DFT results

compound; symmetry; functional; result
TaNb(PO4)3; R3c, No. 161; r²SCAN; site-projected magnetic moment of Nb 0.47 Bohr magnetons
Pd15PtBi4; P4/mmm, No. 123; r²SCAN; formation energy from the elements -0.19 eV atom⁻¹
Y6As2PTe3; C2/m, No. 12; r2SCAN+rVV10; "shear elastic modulus 48.7 GPa; Young's modulus E 120 GPa; ν 0.24; crystal density 5.76 g/cc; B 75.8 GPa; A^U 0.86"
Mg2ZnGa3; Fmmm; r²SCAN; "PDOS(EF) of zinc 3d orbitals per eV per atom of Zn 0.012; PDOS(EF) of gallium 4s orbitals per eV per atom of Ga 0.090; PDOS(EF) of gallium 4p orbitals per eV per atom of Ga 0.33"